| Compound | Case | Theory | Remark | Activation energy of the vacancy hop relative to Ti's own (barrier difference less binding) [eV] |
|---|---|---|---|---|
| Na substituted at the Ti position in non-crystalline Ru50Ti50 | mean over sites | r²SCAN | this method missed its lab check; a learned potential made the glass; other atoms move most in some hops; some hops don't start from their lowest state; only 1 site gave a value; sites were chosen for an easy hop of the host's atom | -0.99 |